DFT results

Calculations on 6R-CaSi2 with r²SCAN+rVV10 yield a net magnetization of 0.00 μ_B/atom.
With TASK, we obtain for Ba5Si2N6 in P212121 a TASK-calculated energy separation between the lowest direct gap and the fundamental gap of 0.07 eV.
With the study of a defect (r²SCAN, against HSE06's band edges), we obtain for interstitial Na in Cd4Se3S in Pmn21 a defect formation energy for a midgap Fermi level, minimized over the allowed atomic chemical potentials of -0.31 eV and a ΔEf of the interstitial (EF at mid-gap, μ of the pure element) of -1.53 eV.
With r2SCAN, we obtain for the (20-1) surface of Y2Ni in C2/m (remark: on (20−1), C next to Y, H to Ni and Y) a r²SCAN barrier height Eb for dissociative chemisorption of gaseous CH4 of 0.742 eV, a r2SCAN energy of CH4 fragments coadsorbed on neighboring sites of -0.67 eV and a r2SCAN TS energy for CH4 dissociation relative to the gas-phase molecule and clean surface of 0.74 eV.
With HSE06, we obtain for SnHgK2Te4 in No. 121 a computed E_gap of 1.18 eV.
Calculations on a neutral Te vacancy in InAsTe3 in No. 11 (at the Te-rich extreme) with r²SCAN+rVV10 yield a formation energy of 1.14 eV.
With HSE06, as a correction to r²SCAN+rVV10, we obtain for the (010) face of ZnK2O2 in No. 72 a HSE06 ionization potential of the most stable surface of 3.41 eV and an E_vac − EC (HSE06) of -0.41 eV.
With r²SCAN+rVV10, we obtain for SrGeO3 in No. 14 an enthalpy of formation of -2.55 eV per atom.
With r²SCAN+rVV10, we obtain for LiGe2N3 in No. 36 an enthalpy of formation of -0.51 eV per atom.
Measurements on Mn3Zn2O8 (ordered spinel) find a density of 5.06 g/cm³ (X-ray density). Calculations on Mn3Zn2O8 in No. 212 with r2SCAN yield a crystallographic density Dx of 5.16 g/cm^3 and a cohesive energy Ec of 4.64 eV per atom.
Calculations on stibiopalladinite (Pd5Sb2) (spin-paired calculation) with r2SCAN yield an enthalpy of formation of -0.33 eV per atom.
With PBEsol, we obtain for TmSmO3 in No. 62 a ΔE(f → empty bands) in the Hubbard-I limit of 7.3 eV.
Calculations on Ba6Na2Si4O15 in No. 14 with r2SCAN yield a net magnetization of 0.00 μ_B/atom.
With r²SCAN+DMFT at 600 K, paramagnetic, we obtain for CaNbO3 in Pnma (double counting: following, kelvin: 600) an Eg (DMFT, paramagnetic) of 0.0 eV, a ratio of the DMFT effective mass to the band mass of 1.35, a largest long-lived local moment along one axis in paramagnetic DMFT of 0.27 μB and a largest unscreened (instantaneous) local moment along one axis within DMFT of 1.48 μB.
Calculations on MgB4 in Pnma with derived from HSE06, and from the study of doping limits (r²SCAN+rVV10, against HSE06's band edges) yield an energy difference between the n-type and p-type doping limits of 2.45 eV.
When Sr2GaSbO6 (I4/m) is measured, the density is 6.22 g/cm³ (tetragonal). With r2SCAN, we obtain for Sr2GaSbO6 in I4/m a crystallographic density Dx of 6.28 g/cm^3, an energy relative to competing phases of -12 meV/atom and a cohesive energy Ec of 5.04 eV per atom.
Calculations on ordered Hg0.5Zn0.5Te in No. 115 with r²SCAN+rVV10 yield an enthalpy of formation of -0.34 eV per atom.
With r2SCAN, we obtain for a neutral Zn vacancy in CdZn2S3 in Cc (Zn-rich) a formation energy of 4.50 eV.
Calculations on Ba4Bi2O in I4mm with G0W0@r²SCAN yield a computed Eg (G0W0) of 1.40 eV.
With HSE06, we obtain for Ru2Gd5O12 in No. 12 a computed smallest valence-to-conduction band separation at the same k-point of 2.11 eV.
Calculations on MoCrB2 in I41md with r2SCAN yield a crystallographic density Dx of 7.48 g/cm^3, an energy relative to competing phases of 29 meV/atom, a cohesive energy Ec of 5.82 eV per atom and an electronic density of states at the Fermi level N(EF) of 0.48 per eV per atom.
With r2SCAN, we obtain for MgCa3O4 in No. 65 a shear modulus μ of 84 GPa and a modulus of elasticity of 205 GPa.
With G0W0@r²SCAN (with r²SCAN's spin-orbit coupling added), we obtain for In2Ba2O5 in No. 46 a computed G0W0+SOC direct band gap of 2.59 eV and a computed energy of the minimum direct gap above Eg in G₀W₀ with SO coupling of 0.00 eV.
With r2SCAN, we obtain for PbCu3S4 in P3m1 an incompressibility of 63 GPa.